formula; symmetry; case; method; remark; lattice thermal conductivity at 300 K (1e17 defects/cm³) [W/(m K)]; lattice thermal conductivity at 300 K (1e18 defects/cm³) [W/(m K)]; lattice thermal conductivity at 300 K (1e19 defects/cm³) [W/(m K)]; lattice thermal conductivity at 300 K (1e20 defects/cm³) [W/(m K)]; lattice thermal conductivity at 300 K (1e21 defects/cm³) [W/(m K)]
3C-SiC; F-43m, No. 216; Cd on the C site, defects of charge +4, ignoring scattering from mobile carriers; r2SCAN + T-matrix and Boltzmann transport; "this method missed its lab check on dopants that give free carriers; the defect's scattering is probably a little low"; 474; 447; 360; 159; 36.8